Co₂FeGa [P4/mmm, tetragonal] | r²SCAN | largest magnetic moment from the spin density integrated over an atomic sphere: 3.11 Bohr magnetons